Calculated properties

BaSiF6 in #166, Al-on-Si substitution (Al_Si) | r²SCAN with HSE06 band edges (remark: further charges may be stable) | unpaired electron count at charge 0 1 | unpaired electron count at charge -1 0.00
Sn5W8O22 in #176 | r2SCAN | V/N 13.8 Å³/atom